DFT results

1. Li2 S2 Se1 Si1 [Cc, No. 9]: PBEsol+D3(BJ) (remark: doubtful: it includes the strain energy of another functional's geometry) energy of mixing from Li2SiSe3 and Li2SiS3 in the Cc structure -8.016 meV/atom